First-principles data

r²SCAN predicts that the NbGeH (11-22) surface [P-6m2] has a surface energy γ of 2.09 J/m². r²SCAN predicts that the ZrRhCu (001) surface [P4/nmm] has a surface energy γ of 1.54 J/m². r²SCAN gives the rutile PdO<sub>2</sub> (210) surface a surface energy γ of 1.23 J/m². r2SCAN+rVV10 gives the Cs<sub>2</sub>WO<sub>4</sub> (100) surface [Pnma] a surface energy γ of 0.37 J/m². r²SCAN gives the Nb<sub>8</sub>Tc (301) surface [I4/mmm] a surface energy γ of 2.36 J/m². r²SCAN gives the (111) surface of YCu2Si2 [P4/nmm] a surface energy γ of 1.38 J/m². r2SCAN+rVV10 gives the Tl<sub>3</sub>ScSe<sub>3</sub> (101) surface [P2<sub>1</sub>/m] a surface energy γ of 0.28 J/m². r²SCAN predicts that the (01-11) surface of Ba3MgTaNbO9 [P3m1] has a surface energy γ of 1.16 J/m².